Fe₈Ga(001) (space group I4/mmm) by DFT (r2SCAN) -> E_surf 2.24 J/m²
Sc₂ZrTlP₂S₂ (space group R-3m) by DFT (r2SCAN) -> ρ_calc 5.10 g/cm^3, E_hull (compound itself excluded from the hull) 12 meV atom⁻¹, cohesion energy 5.17 eV atom⁻¹, Fermi-level density of states 0.19 per eV per atom
Lu₃AlN (space group Pm-3m) by DFT (r2SCAN) -> elastic shear modulus 83 GPa, modulus of elasticity 198 GPa
CaSiP₂ (space group Fdd2) by r2SCANh -> atomic volume 21.8 Å3/atom
Y₈HfN₈F₂ (space group R-3m), face: (0 1 14) by r2SCAN+rVV10 -> Wulff-averaged surface energy 0.65 J/m², relative area of the most exposed facet family in the Wulff construction 69 %, particle flatness (Wulff model) 4.73, elongation of the equilibrium crystal habit 1, equilibrium crystal shape (ECS) sphericity Ψ 0.60, ΔEf (5 nm particle) -2.232 eV atom⁻¹
Y2Se3 (space group R-3m) by r2SCAN+rVV10 -> E_form -2.11 eV atom⁻¹
Ta₂O₅ (space group Imma) by r2SCAN+rVV10 -> Wulff-averaged surface energy 0.83 J/m², relative area of the most exposed facet family in the Wulff construction 24 %, particle flatness (Wulff model) 1.36, elongation of the equilibrium crystal habit 1.15, equilibrium crystal shape (ECS) sphericity Ψ 0.92, ΔEf (5 nm particle) -2.930 eV atom⁻¹
NaInGe₂ (space group C222₁) by r2SCAN+rVV10 -> atomic volume 23.3 Å3/atom
pyrite-type MgSe2 (space group Pa-3), (100) surface by DFT (r2SCAN) -> E_surf 0.39 J/m²
InBO₃ (space group R3) by DFT (r2SCAN) -> ρ_calc 5.45 g/cm^3, E_hull (compound itself excluded from the hull) 30 meV atom⁻¹, cohesion energy 5.68 eV atom⁻¹
ScInB (space group P-3m1) by r2SCAN+rVV10 -> E_form -0.56 eV atom⁻¹
KNaTa₂O₆ (space group Fm-3m) by hybrid DFT (HSE06) -> calculated minimum direct band gap 3.66 eV, bandgap calculated with spin–orbit coupling (SOC) 3.53 eV
MoAlSi(13-1) (space group C2) by DFT (r2SCAN) -> E_surf 2.04 J/m²
NaSr₄GeSe₄ (space group P-4) by hybrid DFT (HSE06) -> calculated bandgap 1.20 eV
Ba₂Th₃CSb₃(11-22) (space group P6₃/mcm) by DFT (r2SCAN) -> E_surf 0.60 J/m²
DyMgNi₄ (space group F-43m), hydrogen interstitial by DFT (r2SCAN) (remark: 4f moments left out) -> binding energy Eb of one inserted H atom 0.19 eV, volume occupied by a single inserted H atom 4.6 Å3, change in total cell magnetisation on addition of one hydrogen atom -0.37 μ_B